{"formula": "GeSi2N4", "sg": "Fd-3m", "case": "at 5 GPa", "xc": "mBEEF", "computed smallest direct gap [eV]": 3.902}